DFT results

orthorhombic BaSi2 (space group Pnma), Tl substituting for Si (site 3 of 3), 1 in 16; RS-DDH (remark: doubtful); calculated widest gap in the density of states around EF 0.248 eV [experimental value: undoped BaSi2 (Pnma): band gap = 1.3 eV]
Rh2NiAl3 (110) (space group P4/mmm), film thickness 4.2 Å; HSE06; average DOS within approximately ±0.2 eV of the Fermi level 0.468 states/eV per atom
Ba2SrPd (space group Immm), substitutional Cd on the Pd site, 11.1% Cd doping; HSE06; average DOS within approximately ±0.4 eV of the Fermi level 0.734 states/eV per atom
iron carbodiimide (space group P63/mmc); r2SCAN (remark: not the ground state; doubtful: the run may have ended in a false, metastable or unconverged electronic or spin state); average DOS within approximately ±0.2 eV of the Fermi level 0.367 states/eV per atom; spin polarisation of the electronic states near the Fermi level -100 %
Sc5TiIn6 (001) (space group Immm), film thickness 6.6 Å; SOGGA; average DOS within approximately ±0.2 eV of the Fermi level 1.131 states/eV per atom; spin polarisation of the electronic states near the Fermi level 13.09 %; maximum spin magnetic moment on a single atom 0.932 μ_B
Na2LiPSe4 (100) (space group I-4), film thickness 14.2 Å; PBEsol+D3(BJ); calculated minimum direct band gap 1.558 eV
FePd3Cu (100) (space group Cmcm), film thickness 7.8 Å; HSE06; calculated band gap Eg 0.00 eV
RuCoSi2 (001) (space group P21), film thickness 9.2 Å; SevenNet-l3i5 (machine-learned potential); E_surf 1.63 J m-2